Computed values

crystal, system, method, remark, eQV_zz/h at the ⁵³Cr nucleus [MHz]
c-silicon, "Au–Cr complex (Au_Si–Cr_i), charge +1, spin 1, about C3v symmetry, nucleus: Cr with 9 Si at 2.49 to 2.77 Å and 1 Au at 2.59 Å, part of the defect and with the most spin", DFT-HSE06, not checked against measurements; may be spin-contaminated, 0.23